Simulation summary

When HgGeZn₂Te₄ (C2/m) (at the lattice parameters of HgSnZn₂Te₄) is calculated with HSE06 hybrid DFT, the calculated band gap is 0.00 eV. We ran rev-vdW-DF2 on Nb2Re2S7Te (Pm) (+1.5% uniaxial strain along [010]) and found that its calculated band gap is 0.43 eV. When A15 V₃Al is calculated with rMGGAC, the calculated band gap is 0.00 eV. In the lab, it shows a band gap of 0 eV (A15, a metal, no gap). When Zn₂Al₃ (P3̄m1) is calculated with optB86b-vdW, the calculated band gap is 0.00 eV. When Ba7Ga3O2 (Cmmm) is calculated with DFT (PBEsol), the calculated band gap is 0.00 eV. We ran WC on Li₁₄P₂N₆O₃ (P3̄) ((0001) biaxial strain, ε_∥ = +2.4%, ε_⊥ = 0) and found that its calculated band gap is 3.49 eV. When Ga₄AlP₂As₃ (Imm2) (+1.2% equibiaxial strain in (010)) is calculated with HSE06 hybrid DFT, the calculated band gap is 1.88 eV. We ran DFT (PBEsol) on TlBiSTe (R3m) and found that its calculated band gap is 0.27 eV. We ran MS0 on Cd₄Zn₄Se₇Te (Pmm2) and found that its calculated band gap is 1.00 eV. When orthorhombic tridymite (SiO2) (C2221) (+1.6% biaxial strain in the (010) plane) is calculated with DFT (PBEsol), the calculated band gap is 5.54 eV. In the lab, unstrained SiO2 (phase not stated) shows a band gap of 9.0 eV (300 K). We ran OFR2 on Hf4NbC5 (I4/m) and found that its calculated band gap is 0.00 eV. We ran DFT-LDA on Cu₅Sn (C2/m) and found that its calculated band gap is 0.00 eV. As measured, Cu5Sn (phase not stated) has a band gap of 0 eV (metallic, no gap). When Sc₂AlGaN₄ (Pm) (at a pressure of 20 GPa) is calculated with B1WC, the calculated band gap is 2.72 eV. When Be2SnGePAs3 (P1) (at 0.5 GPa) is calculated with r2SCAN50, the calculated band gap is 3.31 eV. We ran MVS on HfZrTi₂Cu₄Si₈ (I4mm) (under +4.5% shear between [110] and [001]) and found that its calculated band gap is 0.00 eV. We ran DFT-LDA on Mn₄Pt₅ (I4/mmm) and found that its calculated band gap is 0.00 eV.